Pb2SnS2I2 (C2/m, No. 12) by HISS → electron effective mass 0.40 m_e
Nb11Cu (Immm) by HSE06 → volume 17.5 Å³/atom